First-principles data

RuTi (No. 221), La diffusing by the vacancy mechanism, Ti sublattice, paired with V_Ti, rich limits at the elemental references or the onset of spontaneous vacancy formation, other compounds not considered by RPBE on r2SCAN geometries (remark: the same calculation in r2SCAN missed its lab check; an upper bound; diffusion in real samples may be far faster) -> Ea for diffusion, equilibrium cv, Ru-rich 3.91 eV, Ea for diffusion, equilibrium cv, Ti-rich 5.40 eV